Computed values

Q: What does r²SCAN give for MgSc3In [Cmcm]?
A: The density of states within about 0.2 eV of the Fermi level is 1.150 states/eV per atom.

Task: estimate the PBEsol result for the (110) surface of TiTaNbRh [F-43m] (8.9 Å film).
Answer: surface energy 2.48 J/m²

Task: estimate the HSE06 result for W₂MoPd [P4/nmm, #129].
Answer: computed band gap 0.00 eV

Q: What does DD-r2SCANH give for a Te-for-Br substitution (Te_Br) in KIBr₂ [R-3m, #166] (site fraction 1/14) (remark: doubtful)?
A: The computed widest gap near the Fermi level is 2.354 eV.

Q: What does r²SCAN give for an Y-for-Zr substitution (Y_Zr) (next to 4 Co and 3 Ni) in Zr₄CoNi₃ [Pmm2, #25] (site fraction 1/16)?
A: The density of states within about 0.4 eV of the Fermi level is 0.744 states/eV per atom.

Q: What does PBEsol give for CrIr₅ (010) [Cmmm, #65] (d_slab = 11.4 Å)?
A: The surface energy is 3.12 J/m².

Task: estimate the vdW-DF-cx result for Pt₇Cu₄ (010) [P-1, #2] (d_slab = 4.6 Å).
Answer: work function 5.46 eV

Q: What does PBEsol give for Ge₃Se₂Te (010) [P2₁/m, #11] (d_slab = 10.1 Å)?
A: The computed band gap is 0.31 eV.